Calculated properties

Q³ α-cristobalite SiO₂(101) surface (4.9 SiOH nm⁻²), band of the antisymmetric deformation of CH3 bonded to C (2 modes per cell) at the reacting site after the step O-SiMe3* + ZnEt2 → O-ZnEt* + SiMe3Et (earlier: SiMe3(NMe2) binds at O-H and loses NMe2 as HNMe2), 1.6 nm² cell
functional: PBEsol
remark: such values missed their lab check in r2SCAN+rVV10; the product may have lower forms
harmonic wavenumber (intensity-weighted mean): 1425 cm-1

O vacancy near the interface of monoclinic HfO₂ with its (001) face on amorphous SiO₂, 2.5 Å into the monoclinic HfO2 from interface 1
functional: HSE06
remark: one site in one model; this method missed its lab check
transition level above valence band of monoclinic HfO2 (+2/0): 3.53 eV
transition level above valence band of monoclinic HfO2 (0/-1): 5.09 eV
transition level above valence band of monoclinic HfO2 (-1/-2): 5.50 eV

NH₂- and H-covered AlN(101̄0), each outermost Al bearing one NH₂ and each outermost N one H, reaction N-H* + N-Ta(NH2)4* → (N)2Ta(NH2)3* + NH3 (condensation; following N-H* + TaCl5 → N-TaCl4* + HCl and then N-TaCl4* + NH3 → N-TaCl3(NH2)* + HCl and then N-TaCl3(NH2)* + NH3 → N-TaCl2(NH2)2* + HCl and then N-TaCl2(NH2)2* + NH3 → N-TaCl(NH2)3* + HCl and then N-TaCl(NH2)3* + NH3 → N-Ta(NH2)4* + HCl; the grafted Ta is bonded to one N of the surface), 0.93 nm² cell
functional: r2SCAN+rVV10
remark: a surface group had already gained or lost an atom, unlike in the equation; the starting fragment isn't quite the equation's
zero-point correction to the activation barrier (from an intermediate): -0.10 eV

gaseous C2F5, name: pentafluoroethyl radical
functional: G0W0@ωB97X-D3(BJ)//ωB97X-D3(BJ)
remark: not checked against measurements
binding energy of occupied level 1 (counted from the highest, with levels of like energy grouped): 10.9 eV
binding energy of occupied level 2 (counted from the highest, with levels of like energy grouped): 15.0 eV
binding energy of occupied level 3 (counted from the highest, with levels of like energy grouped): 15.4 eV
binding energy of occupied level 4 (counted from the highest, with levels of like energy grouped): 16.0 eV
binding energy of occupied level 5 (counted from the highest, with levels of like energy grouped): 16.5 eV
binding energy of occupied level 6 (counted from the highest, with levels of like energy grouped): 17.0 eV